Computed values

Within r²SCAN, Zr2Ag4Zn3 (Fmmm, #69) is found to have a unscreened plasma energy of free electrons of 3.42 eV, a least unscreened plasma energy over polarisations of 3.36 eV, a lowest plasmon of 11.68 eV, a plasmonic quality −ε1/ε2 at 633 nm of 0.24, a sunlight absorbed by an opaque piece of 40 % and a daylight through a 10 nm film of 28 %. Within r²SCAN, Pt2CuSn4 (R-3m, #166) is found to have a unscreened plasma energy of free electrons of 5.91 eV, a least unscreened plasma energy over polarisations of 4.58 eV, a lowest plasmon of 14.60 eV, a plasmonic quality −ε1/ε2 at 633 nm of 0.50, a sunlight absorbed by an opaque piece of 32 % and a daylight through a 10 nm film of 26 %.